Simulation summary

monoclinic Ga$_2$O$_3$
functional: PBEsol+D3
remark: doubtful: it includes the strain energy of another functional's geometry
E$_{form}$: -1.93 eV atom⁻¹
experimental value: formation enthalpy = -1089.1 kJ/mol (monoclinic, 298 K)

BeZnSeTe (P3m1), +3% biaxial strain in the (0001) plane
functional: HSE06@PBE
calculated direct band gap: 2.098 eV

In4PAs2Sb (R3m)
functional: vdW-DF-cx
volume: 29.9 Å³ per atom

NbMo (Pm-3m, #221)
functional: GGA-PBEsol
ρ$_{calc}$: 9.645 g cm⁻³
average nearest-neighbor distance ⟨d$_{NN}$⟩: 2.764 Å
cell parameter a: 3.192 Å
mean distance between the molybdenum site and the 12 closest atoms: 2.907 Å